Calculated properties

## a-InGaZnO₄ functionalized with OH at 6.9 groups/nm², O atom (in C6H15O3Ti; bonded to C and Ti, and to Ga of the surface) of the adsorbed product of the step O-Ti(OiPr)3* + H2O → O-Ti(OH)(OiPr)2* + iPrOH (earlier: Ti(OiPr)4 binds at O-H and loses OiPr as iPrOH), 0.86 nm⁻² coverage
HSE06 ΔSCF on r2SCAN+rVV10 geometries results
remark: its lab check passed, but had no case like this; one small patch, and a learned potential made the glass; the surface is metastable, as it has a lower form; the product may have lower forms
O 1s binding energy (referenced to the vacuum level of the adsorbate-free surface, calibrated to one measured line): 536.57 eV
EB(O 1s) − EB(substrate O 1s): 2.03 eV

## hydroxylated monoclinic HfO₂ (1̄11) facet with 2.3 terminal OH and 2.3 μ-OH groups per nm², surface O atom (bonded to 3 Hf, and to Mo of the adsorbate; 1.2 Å below the adsorbate-free surface's top heavy atom) beside intact adsorbed Mo(NtBu)2(NMe2)2, 0.57 nm⁻² coverage
PBEsol ΔSCF on r2SCAN+rVV10 geometries results
remark: its lab check passed, but had no case like this
O 1s binding energy (referenced to the vacuum level of the adsorbate-free surface, calibrated to one measured line): 534.85 eV
EB(O 1s) − EB(substrate O 1s): -0.49 eV

## hydroxylated α-Al2O3(0001), with 15.3 bridging OH per nm², surface O atom (bonded to H and Al, and to Al of the adsorbate; donating an H bond to O; 0.2 Å above the adsorbate-free surface's top heavy atom) beside the adsorbed product of the step O-AlMe2* + O → O-AlMe(CH2)* + OH (earlier: AlMe3 monomer binds at O-H and loses Me as CH4), coverage 0.73 per nm²
r2SCAN ΔSCF on r2SCAN+rVV10 geometries results
remark: its lab check passed, but had no case like this; the product may have lower forms
O 1s binding energy (referenced to the vacuum level of the adsorbate-free surface, calibrated to one measured line): 536.19 eV
EB(O 1s) − EB(substrate O 1s): 1.95 eV
O 1s XPS shift due to initial-state effects, measured from the substrate's own peak: 1.42 eV
final-state (screening) contribution to the O 1s binding energy shift from the substrate line: 0.53 eV

## α-cristobalite SiO2(101) with 4.9 single silanols per nm², O atom (in C4H9O2Sb; bonded to C and Sb; accepting an H bond from O; one of 2 alike) of the adsorbed product of the step O-Sb(OEt)2* + H → O-Sb(OEt)(OCHMe)* + H2 (earlier: Sb(OEt)3 binds at O-H and loses OEt as EtOH), coverage 0.61 per nm²
r2SCAN ΔSCF on r2SCAN+rVV10 geometries results
remark: its lab check passed, but had no case like this; the product may have lower forms; less sure, as electrons probably drifted into a level that the hole pulls down
O 1s binding energy (referenced to the vacuum level of the adsorbate-free surface, calibrated to one measured line): 537.16 eV
EB(O 1s) − EB(substrate O 1s): -0.81 eV
final-state (screening) contribution to the O 1s binding energy shift from the substrate line: -0.76 eV

## SnO₂(110) (rutile), hydroxylated, with 4.7 terminal OH/nm² and 4.7 bridging OH/nm², surface O atom (bonded to 2 Sn, and to Zn of the adsorbate; 0.7 Å below the adsorbate-free surface's top heavy atom) beside the adsorbed product of the step O-ZnEt* + H2O → O-Zn(OH)* + C2H6 (earlier: ZnEt2 binds at O-H and loses Et as C2H6), 0.78 nm⁻² coverage
HSE06 ΔSCF on r2SCAN+rVV10 geometries results
remark: its lab check passed, but had no case like this; the product may have lower forms
O 1s binding energy (referenced to the vacuum level of the adsorbate-free surface, calibrated to one measured line): 536.17 eV
EB(O 1s) − EB(substrate O 1s): 0.13 eV

## bare Cu(111), O atom (bonded to C and Ti, and to Cu of the surface; one of 3 alike) of intact adsorbed Ti(OiPr)4, coverage 0.67 per nm²
PBEsol ΔSCF on r2SCAN+rVV10 geometries results
remark: its lab check passed, but had no case like this
BE(O 1s) relative to the Fermi edge with single-line experimental calibration: 531.69 eV

## bare Al(111) surface, O atom (in C12H10Co2O6; bonded to C, and to 2 Al of the surface; one of 2 alike) of reacted dicobalt hexacarbonyl tert-butylacetylene (rearranged), 0.91 nm⁻² coverage
PBEsol ΔSCF on r2SCAN+rVV10 geometries results
remark: its lab check passed, but had no case like this; other products may be lower
BE(O 1s) relative to the Fermi edge with single-line experimental calibration: 532.38 eV

## hydroxylated (0001) surface of wurtzite ZnO with 5.6 bridging OH groups per nm², surface O atom (bonded to H and Zn; accepting an H bond from O; 0.6 Å above the adsorbate-free surface's top heavy atom; one of 2 alike) beside intact adsorbed H2O2, 0.92 nm⁻² coverage
r2SCAN ΔSCF on r2SCAN+rVV10 geometries results
remark: the slab has an unscreened polarization field; the slab's own field lowers the top's lines by roughly 0.2 eV against the substrate's; at best metastable, as a reacted form is lower; a bond of the surface opens
O 1s binding energy (referenced to the vacuum level of the adsorbate-free surface, calibrated to one measured line): 534.59 eV
EB(O 1s) − EB(substrate O 1s): 1.31 eV
O 1s XPS shift due to initial-state effects, measured from the substrate's own peak: -0.12 eV

## TiO₂(001) (anatase, hydroxylated, terminal OH at 4.7 nm⁻²), surface O atom (bonded to H and Ti, and to Ti of the adsorbate; donating an H bond to O; 0.1 Å above the adsorbate-free surface's top heavy atom) beside reacted Ti(NMe2)4 (turned into C8H25N4Ti (with H from the slab, on O)), 0.78 nm⁻² coverage
PBEsol ΔSCF on r2SCAN+rVV10 geometries results
remark: its lab check passed, but had no case like this; the real surface's full reconstruction is left out; other products may be lower
O 1s binding energy (referenced to the vacuum level of the adsorbate-free surface, calibrated to one measured line): 536.31 eV
EB(O 1s) − EB(substrate O 1s): 0.62 eV

## bare Cu2O(111), surface O atom (bonded to H and 3 Cu; donating an H bond to O, donating an H bond to S; 0.1 Å below the adsorbate-free surface's top heavy atom) beside reacted MeSO3H (split into CH3O3S (on Cu) and H (on O)), coverage 0.81 per nm²
HSE06 ΔSCF on r2SCAN+rVV10 geometries results
remark: its lab check passed, but had no case like this; another termination may be more stable; the surface is metastable, as it has a lower form; includes a rearrangement of the slab; other products may be lower
O 1s binding energy (referenced to the vacuum level of the adsorbate-free surface, calibrated to one measured line): 537.47 eV
EB(O 1s) − EB(substrate O 1s): 1.80 eV

## TiN(111)/Hf₀.₅Zr₀.₅O₂ (orthorhombic)/TiN(111) + 5.6 O/nm², O atom (bonded to 3 Ti at 1.99 to 2.36 Å and 1 Hf at 2.10 Å; 2.2 Å from the defect's centre; 1.2 Å outside the electrode's outer plane that the polarization points towards) at interstitial F (2.4 Å into the orthorhombic Hf0.5Zr0.5O2 from the electrode's outer plane that the polarization points towards) in a stack
PBEsol ΔSCF on r2SCAN geometries results
remark: atoms' shifts narrowly missed their lab check; one small model of the interface; the oxide has a head-to-head domain wall; the oxide's binding energies are probably too high
O 1s CEBE (zero at EF, scale calibrated to one measured line): 531.26 eV

## bixbyite-phase In₂O₃(111) after hydroxylation, with 3.4 OH/nm² in bridging positions, O atom (in C2H3O2; bonded to C, and to In of the surface; one of 2 alike) of the adsorbed product of the step OH* + AcOH → OAc* + H2O, 0.56 nm⁻² coverage
PBEsol ΔSCF on r2SCAN+rVV10 geometries results
remark: the product may have lower forms
O 1s binding energy (referenced to the vacuum level of the adsorbate-free surface, calibrated to one measured line): 536.18 eV
EB(O 1s) − EB(substrate O 1s): 2.12 eV